When PtNiGe (P4/nmm, No. 129) is calculated with PET-OMat-S (machine-learned potential), the atomic volume is 14 Å³/atom.
When a Ca atom occupying a K lattice site (Ca(K)) in tetragonal KNbO3 (1 in 8) is calculated with DFT-r2SCAN (remark: doubtful), the theoretical largest gap near EF is 2.111 eV and the theoretical HOMO-LUMO energy gap ΔEHL is 0.000 eV.